According to r2SCAN, interstitial-type O defect near the interface of a monoclinic HfO2(001) layer on non-crystalline SiO2 (5.5 Å into a-SiO2 from interface 1, 1 O neighbours at q = +2, 2 Si neighbours at q = -2, EF = E_VBM(m-HfO2), vs. O2 molecules) (remark: one site in one model; includes a wider rearrangement of the stack; its depth differs with its charge; not checked against measurements) has a formation energy of the defect with charge q = -1 of 3.44 eV. According to PBEsol on r2SCAN geometries, a neutral Al vacancy (V_Al) in AlIr (Pm-3m) (remark: not checked against measurements) has a formation energy relative to bulk Al of 1.52 eV. According to r2SCAN, interstitial H near the interface of Al2SiO5 on GaN(0001) (1.8 Å into the GaN from interface 1, the Ga face, (0001), of GaN against Al2SiO5, bonded to 1 N at charge +1, bonded to 1 Ga at charge -1, Fermi level at the VBM of GaN, against H2 molecules) (remark: one site in one model; the H stays a proton, with its electrons on the stack's own atoms; not checked against measurements) has a formation energy of the defect with charge q = 0 of 1.99 eV. At the r2SCAN+rVV10//rev-vdW-DF2 level, Ir(100) with adsorbed CH3O (remark: the same calculation in rev-vdW-DF2 missed its lab check) shows a reaction energy to form it from the gases CH4, H2O and H2 of 0.53 eV. At the r2SCAN+rVV10//rev-vdW-DF2 level, SiH3 adsorbed on the (0001) surface of Ru precovered with 3.1 Me-amd per nm² (1.59 nm² cell, Me-amd: N,N'-dimethylacetamidinate) (remark: the same calculation in rev-vdW-DF2 missed its lab check on clean surfaces) shows a ΔE_form (ref. SiH4(g) and H2(g)) of -2.33 eV. According to r2SCAN, O interstitial defect in amorphous InGaZnO4, cooling rate = 270 K/ps (at a site where it rests at charge 0 as a peroxide ion, with O bonded to Zn at 2.01 Å, Zn at 2.05 Å, In at 2.34 Å, and O bonded to Zn at 2.06 Å, Ga at 2.14 Å, Fermi level at the conduction band minimum, against ½O2) (remark: a learned potential made the glass; not checked against measurements, and a related check on crystals missed; one site in one model; includes a lasting rearrangement of the glass) has a formation energy at charge 0 of 0.74 eV. According to HSE06, interstitial H near the Ge(001)/GeO2 interface (5.0 Å into the amorphous GeO2 from interface 1, bonded to 1 O at charge +1, bonded to 1 O at charge -1, Fermi level at the VBM of Ge, against H2 molecules) (remark: one site in one model; the H stays a proton, with its electrons on the stack's own atoms; not converged with the cell's size; not checked against measurements) has a formation energy of the defect with charge q = 0 of 0.39 eV. At the r2SCAN+rVV10//rev-vdW-DF2 level, RhOCp adsorbed on Rh(100) (remark: the same calculation in rev-vdW-DF2 missed its lab check; a bond is so stretched that an adsorbate may be little more than its pieces) shows a ΔE_form (ref. Rh(s), CH4(g), H2O(g), H2(g)) of 5.02 eV. According to rev-vdW-DF2, Zr(CH2)(CH3) on Al-terminated D0₂₃-ZrAl3(110) (remark: this method missed its lab check) has a ΔEf (vs. Zr(s), CH4(g), H2(g)) of 0.62 eV. According to rev-vdW-DF2, atomic hydrogen on the Si-terminated (011) surface of IrSi (lattice axes b < a < c), precovered with 2.5 CH2CHCH2 per nm² (surface cell area 1.57 nm²) (remark: this method missed its lab check on clean surfaces) has an energy of formation from H2(g) of -0.61 eV and a ΔE_ads relative to the clean surface (positive = weaker adsorption) of -0.25 eV. According to r2SCAN, Zn_Hf point defect close to the interface of amorphous HfO2 on amorphous InGaZnO4 (d = 0.5 Å from interface 2 (a-HfO2 side), 8-coordinated by O, EF = EV of a-InGaZnO4, reservoirs hcp Zn and hcp Hf) (remark: one site in one model; not checked against measurements) has a formation energy of the defect with charge q = -1 of 10.41 eV and a formation energy of the defect with charge q = -2 of 11.41 eV. According to HSE06, F on O's site in amorphous In-Zn oxide (In:Zn = 1:2) (at an O site originally bonded to Zn at 1.93 Å, Zn at 2.07 Å, Zn at 2.07 Å, Zn at 2.15 Å, Zn at 2.16 Å, Fermi level at the conduction band minimum, against ½F2 and ½O2) (remark: a learned potential made the glass; not checked against measurements; one site in one model) has a formation energy at charge +1 of -1.31 eV. At the r2SCAN level, O_i in a-In2O3 (site hosting a peroxide (O–O) dimer at q = 0, O neighbours In at 2.15, 2.40 Å and O neighbours In at 2.20, 2.23, 2.26 Å, n-type limit with EF at the CBM, O chemical potential from ½O2) (remark: a learned potential made the glass; not checked against measurements, and a related check on crystals missed; one site in one model) shows a formation energy at charge -2 of -0.34 eV. At the HSE06+D3(BJ) level, V_O near the amorphous-Al2O3/SnO(001) interface (depth 0.8 Å in a-Al2O3 from interface 2, 2-fold Al-coordinated site, EF = EV(SnO), O2 molecule as reference) (remark: one site in one model; not checked against measurements) shows a formation energy of the defect with charge q = +1 of 6.24 eV and a formation energy of the defect with charge q = 0 of 5.86 eV. At the HISS level, V_Ga near the HfO2/GaAs(110) interface (7.1 Å into the GaAs from interface 2, the lower (110) face of GaAs against HfO2, at a site bonded to 4 As, Fermi level at the VBM of GaAs, against α-Ga) (remark: one site in one model; the defect moves or rebonds away from this site; a hybrid's energy for a metal is a doubtful reference; not checked against measurements) shows a formation energy of the defect with charge q = +3 of 3.13 eV, a formation energy of the defect with charge q = +2 of 3.66 eV, a formation energy of the defect with charge q = +1 of 3.67 eV and a formation energy of the defect with charge q = 0 of 4.75 eV. According to HSE06, O_i near the a-La2O3/a-SiO2 interface (3.3 Å deep in amorphous La2O3 measured from interface 1, 0 state with 3 La and 1 O neighbours, -2 state with 4 La neighbours, EF = E_VBM of a-La2O3, relative to free O2 molecules) (remark: one site in one model; the defect moves or rebonds away from this site; not converged with the cell's size; not checked against measurements) has a formation energy of the defect with charge q = -2 of 3.12 eV. According to HSE06, interstitial O in amorphous In-Ga oxide (In:Ga = 1:1) (at a site where it rests at charge 0 as a peroxide ion, with O bonded to Ga at 1.91 Å, In at 2.38 Å, and O bonded to In at 2.12 Å, In at 2.13 Å, Fermi level at the conduction band minimum, against ½O2) (remark: a learned potential made the glass; not checked against measurements, and a related check on crystals missed; a single hole may be bound too weakly; one site in one model) has a formation energy at charge -1 of 0.71 eV. At the optB88-vdW//rev-vdW-DF2 level, cyclo-CH2CH2CH2CH2CH2CH2CH2CH adsorbed on Pt(111) (remark: the same calculation in rev-vdW-DF2 missed its lab check) shows a ΔE_form (ref. CH4(g) and H2(g)) of 4.92 eV. At the rev-vdW-DF2 level, Al(CH3)2 on the Al-terminated (110) surface of Al3Ti precovered with 10.0 Cl/nm² (surface cell area 1.4 nm²) (remark: this method missed its lab check on clean surfaces; the surface itself rearranges; the layer rearranges into a lower form than its reference; an adsorbed state may be short-lived; may include a further rebuilding of the surface) shows a ΔEf (vs. Al(s), CH4(g), H2(g)) of 0.32 eV. According to HISS, a Ge-site vacancy close to the SiO2/Si0.25Ge0.75(001) interface with relaxed Si0.25Ge0.75 (EF at the VBM of Si0.25Ge0.75, vs. Ge, 4.7 Å into the Si0.25Ge0.75 from interface 2, site bonded to 3 Ge + 1 Si) (remark: one site in one model; includes a wider rearrangement of the stack; not converged with the cell's size; not checked against measurements) has a formation energy of the defect with charge q = -1 of 4.17 eV, a formation energy of the defect with charge q = -3 of 6.16 eV and a formation energy of the defect with charge q = -4 of 7.69 eV. According to HISS, C_Si near the interface of SiO2 on polar 4H-SiC faces, structure model 3 (1.6 Å into the 4H-SiC from interface 2, the C face, (000-1), of 4H-SiC against SiO2, at a site bonded to 4 C, Fermi level at the VBM of 4H-SiC, against graphite and Si) (remark: one site in one model; includes a wider rearrangement of the stack; not checked against measurements) has a formation energy of the defect with charge q = -2 of 9.50 eV. According to HSE06, an O vacancy near the interface of SiO2 on the polar faces of Al0.25Ga0.75N (4.7 Å from the N-face Al0.25Ga0.75N (000-1) interface (interface 2) into the amorphous SiO2, bonded to 2 Si, EF at the Al0.25Ga0.75N VBM, O2-molecule reservoir) (remark: one site in one model; not checked against measurements) has a formation energy of the defect with charge q = 0 of 5.25 eV. According to r2SCAN, N_O point defect close to the interface of amorphous SiO2 on amorphous InGaZnO4 (6.5 Å into the amorphous InGaZnO4 from interface 1, at a site bonded to 1 Ga + 1 In + 1 Zn, Fermi level at the VBM of amorphous InGaZnO4, against N2 molecules and O2 molecules) (remark: one site in one model; includes a wider rearrangement of the stack; not converged with the cell's size; an unsure charge correction; not checked against measurements) has a formation energy of the defect with charge q = +4 of -0.63 eV and a formation energy of the defect with charge q = +3 of 1.04 eV. At the rev-vdW-DF2 level, cyclo[C(CH3)N(CH3)SiN(CH3)] adsorbed on Ni/Si-terminated NiSi(010) (axes b < a < c) (remark: this method missed its lab check) shows a formation energy (gas-phase reference states: CH4, NH3, SiH4, H2) of 2.57 eV. At the HISS level, N on O's site near the interface of amorphous Al2O3 on amorphous InGaZnO4 (0.4 Å into the amorphous Al2O3 from interface 2, at a site bonded to 2 Al + 2 In, Fermi level at the VBM of amorphous InGaZnO4, against N2 molecules and O2 molecules) (remark: one site in one model; not checked against measurements) shows a formation energy of the defect with charge q = 0 of 5.37 eV and a formation energy of the defect with charge q = -1 of 7.71 eV. At the r2SCAN+rVV10//rev-vdW-DF2 level, SiHCl2 adsorbed on the Si-terminated NbSi2(10-12) surface precovered with 13.7 Si atoms/nm² (surface cell area 1.53 nm²) (remark: the same calculation in rev-vdW-DF2 missed its lab check on clean surfaces; the surface itself rearranges; the layer has a lower arrangement that the search missed) shows a reaction energy to form it from the gases HCl, SiH4 and H2 of -2.67 eV and a ΔE_ads relative to the clean surface (positive = weaker adsorption) of -0.09 eV. According to optB88-vdW//rev-vdW-DF2, Hf(CpH)CpCl adsorbed on Hf/N-terminated HfN(100) (remark: the same calculation in rev-vdW-DF2 missed its lab check) has a ΔE_form (ref. Hf(s), CH4(g), HCl(g), H2(g)) of 6.19 eV. According to rev-vdW-DF2, Al(CH3) adsorbed on Al-terminated γ-TiAl(110) precovered with 15.3 Al per nm² (1.37 nm² cell) (remark: this method missed its lab check on clean surfaces) has a ΔEf (vs. Al(s), CH4(g), H2(g)) of -0.22 eV and a ΔE_ads relative to the clean surface (positive = weaker adsorption) of 0.06 eV. According to RPBE//rev-vdW-DF2, cyclo[C(CH2CH3)CH2CH2CH2CH2] adsorbed on Al/Ru-terminated RuAl(110) (remark: the same calculation in rev-vdW-DF2 missed its lab check; some starts fell apart, so it may be short-lived) has a ΔE_form (ref. CH4(g) and H2(g)) of 6.93 eV. At the r2SCAN+rVV10//rev-vdW-DF2 level, surface-bound Ti(CH3CH(CH2)O) on the silicon/titanium-terminated (0001) facet of Ti5Si3 (remark: the same calculation in rev-vdW-DF2 missed its lab check; run without spin, with rev-vdW-DF2's change with spin added) shows a ΔE_form (ref. Ti(s), CH4(g), H2O(g), H2(g)) of -0.26 eV. At the HSE06 level, a Si vacancy near the interface of HfO2/SiO2 on Si(001) (1.7 Å into the Si from interface 1, the upper (001) face of Si against SiO2, at a site bonded to 4 Si, Fermi level at the VBM of Si, against Si) (remark: one site in one model; a nearby site is lower; a lower state of another sort isn't counted; the defect moves or rebonds away from this site; includes a wider rearrangement of the stack; not checked against measurements) shows a formation energy of the defect with charge q = +1 of 3.14 eV. At the r2SCAN+rVV10 level, interstitial oxygen close to the interface of a-HfO2 on 1L MoS2 (5.5 Å into the amorphous HfO2 from interface 1, bonded to 1 Hf + 1 O at charge +1, bonded to 3 Hf at charge -2, Fermi level at the VBM of monolayer MoS2, against O2 molecules) (remark: one site in one model; includes a wider rearrangement of the stack; the defect moves or rebonds away from this site; its depth differs with its charge; not checked against measurements) shows a formation energy of the defect with charge q = -1 of 1.49 eV and a formation energy of the defect with charge q = -2 of 2.14 eV.